DFT results

| Compound | Symmetry | System | Theory | Remark | ΔEf [eV/atom] |
|---|---|---|---|---|---|
| Ge7Sb | R3m | - | PET-OMat-S (machine-learned potential) | - | 0.3 |
| Sn5BiSb4 | I4/mmm | - | PET-OMat-S (machine-learned potential) | - | 0.0 |
| BaMo3Se3 | P63/m | - | HSE06 | doubtful: it includes the strain energy of another functional's geometry | -1.0 |
| Ba2InSe4 | P21/m | - | PBEsol | - | -1.4 |
| Ru4GeSi3 | P4/mmm | - | SG4 | doubtful: it includes the strain energy of another functional's geometry | -0.7 |
| MgZn2Se3 | I-4m2 | - | PBEsol | - | -0.8 |
| CsBeCl3 | C2/m | - | PBEsol+D3(BJ) | doubtful: it includes the strain energy of another functional's geometry | -1.8 |
| K2Na2ThO4 | C2/m | - | rMS-RPBEl | doubtful: it includes the strain energy of another functional's geometry | -2.0 |
| Pb4S7O | R3 | - | r2SCAN | - | -0.4 |
| MgCd3O4 | Pmmm | - | HSE06 | doubtful: it includes the strain energy of another functional's geometry | -1.4 |
| Ti10Sn7 | P-31m | - | PET-OMAD-S (machine-learned potential) | - | -0.4 |
| HfTi2Se6 | P-31m | sheet, 1 layer | GAM | doubtful: it includes the strain energy of another functional's geometry | -0.7 |
| Sc3NiZn2 | Cmmm | - | PBEsol | - | -0.4 |
| In2ZrSe3 | P21/m | isolated sheet, number of layers: 1 | r2SCAN+rVV10 | - | -0.9 |
| MoRu2Ni | Imm2 | - | vdW-DF2 | doubtful: it includes the strain energy of another functional's geometry | 0.1 |
| beta-silyl rubidium | - | - | r2SCAN+D3(BJ) | - | -0.2 |
| Zr5Al | P-62m | - | rMS-RPBEl | - | -0.1 |
| BaGeTe3 | P-1 | - | PET-OMAD-S (machine-learned potential) | - | -0.7 |
| Ba3Cu6SiGe2 | C2/m | - | r2SCAN | - | -0.3 |
| ZrSSe | Pnma | - | PET-MAD-S 1.6 (machine-learned potential) | - | -1.6 |
| Li2AgMnCl6 | P1 | - | PET-OMat-S (machine-learned potential) | - | -1.4 |
| Zr4InGeN2 | P-6m2 | - | HSE06 | doubtful: it includes the strain energy of another functional's geometry | -1.2 |
| Cu2Zn3HgB2Se8 | C2 | - | MACE-MPA-0 (machine-learned potential) | - | -0.3 |
| BaPb2S3 | P-3m1 | - | PBEsol | - | -1.1 |